| Crystal | Symmetry | Theory | Energy of formation [eV/atom] |
|---|---|---|---|
| TiZr4Sc | #15 | DFT (r2SCAN) | 0.1 |
| InAgZr4 | #65 | DFT (r2SCAN) | -0.2 |
| PdNiCe2Ge4 | #38 | DFT (r2SCAN) | -0.8 |
| Rh6FeTi5 | #71 | DFT (r2SCAN) | -0.8 |